DFT-LDA predicts that Bi4 Mn1 Re1 Sr2 (I4̄m2) has a D(E) averaged from about 0.2 eV below to about 0.2 eV above EF of 0.544 states/eV per atom, a spin polarisation in the vicinity of the Fermi level of -20.06 % and a largest atomic spin magnetic moment of 3.143 μB.